Compound	Symmetry	System	Functional	Remark	Result
ScFeC₂	Amm2	-	PBEsol+DMFT	-	largest lasting magnetic moment of any d shell in the paramagnetic regime 0.506 μ_B; largest unscreened (instantaneous) d-shell local moment 1.783 μ_B; mass enhancement factor 1.533
BaMg2LaFe	P4/mmm	-	PBEsol+DMFT	-	largest lasting magnetic moment of any d shell in the paramagnetic regime 0.565 μ_B; largest unscreened (instantaneous) d-shell local moment 1.776 μ_B; mass enhancement factor 1.337
CrPt₃As₂	Ibam	-	PBEsol+DMFT	not the ground state	largest lasting magnetic moment of any d shell in the paramagnetic regime 2.424 μ_B; largest unscreened (instantaneous) d-shell local moment 3.000 μ_B
ZrTiVS₆	Cm	on the lattice of ZrTiVSe6	PBEsol+DMFT	-	largest lasting magnetic moment of any d shell in the paramagnetic regime 1.081 μ_B; largest unscreened (instantaneous) d-shell local moment 1.879 μ_B; mass enhancement factor 2.728
CrCu₃	Pm-3m	on the lattice of CrIr3	PBEsol+DMFT	-	largest lasting magnetic moment of any d shell in the paramagnetic regime 4.362 μ_B; largest unscreened (instantaneous) d-shell local moment 4.441 μ_B
Ta₄Rh	I4/m	-	PBEsol+DMFT	-	largest lasting magnetic moment of any d shell in the paramagnetic regime 0.026 μ_B; largest unscreened (instantaneous) d-shell local moment 1.272 μ_B; mass enhancement factor 1.018
Fe₄Ni₅	I4/m	at 10 GPa	PBEsol+DMFT	-	largest lasting magnetic moment of any d shell in the paramagnetic regime 1.742 μ_B; largest unscreened (instantaneous) d-shell local moment 2.324 μ_B
Ni₇Ag₄	C2/m	on the lattice of Pt7Ag4	PBEsol+DMFT	-	largest lasting magnetic moment of any d shell in the paramagnetic regime 0.633 μ_B; largest unscreened (instantaneous) d-shell local moment 1.040 μ_B; mass enhancement factor 3.413